First-principles data

Ir(NH₃)₄(H₂O)₂³⁺ (aq) (octahedral coordination, spin singlet) was studied in ωB97M-V/SMD//B3LYP-D4 with no outer waters, where its q_IAO(Ir) equals 1.20 e, its average intrinsic atomic orbital (IAO) charge per ammonia ligand equals 0.34 e, its mean IAO charge of the aqua ligands equals 0.22 e and its most positive IAO partial charge among the hydrogen atoms equals 0.449 e. Within ωB97M-V/SMD//B3LYP-D4 with no outer waters, [Ir(OH)₅(H₂O)]2− in water (octahedral coordination, spin singlet) is found to have a q_IAO(Ir) of 1.28 e, an average intrinsic atomic orbital (IAO) charge per OH ligand of -0.69 e, an intrinsic atomic orbital (IAO) charge of the aqua ligand of 0.15 e and a most positive IAO partial charge among the hydrogen atoms of 0.426 e. Within ωB97M-V/SMD//B3LYP-D4 with no outer waters, [Ir(OH)(H₂O)₅]2+ (solvent: water) (octahedral coordination, spin singlet) is found to have a q_IAO(Ir) of 1.37 e, a mean IAO charge of the aqua ligands of 0.24 e, an IAO charge on the hydroxide ligand of -0.55 e and a most positive IAO partial charge among the hydrogen atoms of 0.453 e.